Calculated properties

Task: estimate the PBEsol result for InGaAlSb3 (space group P3m1) (remark: doubtful).
Answer: elastic stiffness constant C44 22.62 GPa, polycrystalline Poisson's ratio ν (Hill average) 0.296, theoretical Vickers hardness (H_v, empirical model) 3.473 GPa, longitudinal sound velocity v_l (polycrystalline) 3.913 km s⁻¹, isotropic aggregate V_S 2.107 km s⁻¹ and Θ_D (elastic) 223.4 K

Q: What does LDA give for YScGa4N6 (space group Cm) (+1.6% biaxial strain in the (100) plane, other dimensions held)?
A: The conduction-band effective mass is 0.40 m_0.

Q: What does PBE give for Li16Nb2N8O (space group R-3) (-0.75% biaxial strain in the (11-20) plane)?
A: The E_strained − E_unstrained is 0.620 meV per atom and the average in-plane stress (tensile positive) is -1.305 GPa.

Q: What does MACE-MPA-0 (machine-learned potential) give for Mg₄TiSiO₈ (space group F4̄3m)?
A: The average volume per atom is 10.3 Å³/atom.